DFT results

DFT (r2SCAN) predicts that the (10-11) surface of rhombohedral Ti6Ru6OsAl (R-3m, rhombohedral) has a surface energy of 3.05 J/m2.
DFT (r2SCAN) gives triclinic Hf7N8 (P-1, triclinic) a magnetic moment of 0.00 μB/atom.
DFT (r2SCAN) predicts that rhombohedral LiV6O7 (R-3, rhombohedral) has a density of 5.30 g/cm³, an energy above competing phases of 22 meV/atom, a cohesive energy of 5.87 eV/atom and a states at Fermi level of 0.48 per eV per atom.
DFT (r2SCAN) gives interstitial H in ZrTaC2 (I41/amd) a change of the cell's net moment with one H atom added of 0.00 μB.
DFT (r2SCAN) predicts that tetragonal Co12Zn3InN3 (P4mm, tetragonal) has a formation energy of 0.01 eV/atom.
DFT (r2SCAN) gives BaGd7Sc7HfO16 (Cm) a volume of 17.9 Å³/atom.
DFT (r2SCAN) gives orthorhombic LaWSbO6 (Pna2_1, orthorhombic) a volume of 15.4 Å³/atom.
DFT (r2SCAN) gives rhombohedral CsLaTe2 (R-3m, rhombohedral) a volume of 43.9 Å³/atom.